Calculated properties

According to RPBE, Heusler SnMnNi2(110) (remark: on (110), next to Mn and Ni) has a DFT-RPBE H2 dissociation barrier starting from the gas-phase molecule of 0.50 eV, an E_TS for H2 dissociation in RPBE of 0.50 eV and a DFT-RPBE energy of side-by-side H2 dissociation products of -0.93 eV.